First-principles data

We ran AM05 on BaCaCdP2 (Cmc21, no. 36) (keeping the BaCaZnP2 lattice) and found that its orientationally averaged effective hole mass (harmonic average) is 0.320 m0.

We ran r²SCAN on In4GaAsSb4 (Imm2) (+0.8% biaxial strain in the (001) plane) and found that its lattice parameter a is 4.560 angstrom, its unit-cell parameter b is 4.561 angstrom, its lattice constant c is 31.56 angstrom, its ρ is 5.519 g/cc, its average nearest-neighbour interatomic distance is 2.749 angstrom and its minimum first-shell distance around As is 2.699 angstrom.

We ran GGA-PBEsol on Fe2Pt2V (C2/m, no. 12) (+1% uniaxial deformation along [010]) (remark: doubtful) and found that its magnetic moment is 0.89 μB/atom.

When Au2La3Si4 (C2/m, no. 12) is calculated with HSE, the ΔEf is -0.91 eV atom⁻¹.